Simulation summary

Calculations on Liᵢ migration in tantalum metal (Ta) in Im3̄m with optB86b-vdW on r2SCAN geometries (remark: not checked against measurements) yield a solution energy at the highest saddle (against bulk Li) of 4.14 eV.